First-principles data

Crystal; Case; Method; Remark; Al-O bond length (min) [angstrom]; Al-O bond length (max) [angstrom]; Length of the Al-Cl bond to the adsorbed species [angstrom]
bare α-Al2O3(0001); "surface Al atom (bonded to 3 O, and to Cl of the adsorbate; 0.6 Å above the adsorbate-free surface's top heavy atom) beside reacted HCl (split into Cl (on Al) and H (on O)), coverage 0.73 per nm²"; r2SCAN+rVV10; other products may be lower; 1.72; 1.87; 2.12